Computed values

The (001) facet of La<sub>2</sub>Rh<sub>2</sub>Zn in C2/c (3.8 Å thick film) was studied in HSE06, where its DOS near E<sub>F</sub> (about ±0.2 eV) equals 0.510 states/eV per atom.

Within LDA, Zr<sub>2</sub>Ge in P4/nmm (remark: doubtful: it includes the strain energy of another functional's geometry) is found to have a ΔH<sub>f</sub> of -0.73 eV/atom.

A substitutional Au impurity at the Cu site (4-fold site) in Ca<sub>2</sub>Cu<sub>3</sub>NiAs<sub>4</sub> in P-4m2 (1 out of 12) was studied in r²SCAN, where its DOS near E<sub>F</sub> (about ±0.4 eV) equals 0.416 states/eV per atom.

In<sub>2</sub>TeS<sub>4</sub> in I4/m was studied in r²SCAN, where its harmonic average of the effective mass of holes over crystal directions equals 2.331 m_e.